First-principles data

ordered Pb₃Sn₀.₅Ge₀.₅I₈, 2D slab | r²SCAN+D3(BJ) (remark: doubtful: it includes the strain energy of another functional's geometry) | mixing energy relative to isostructural Pb₃SnI₈ and Pb₃GeI₈ sheets -0.077 meV/atom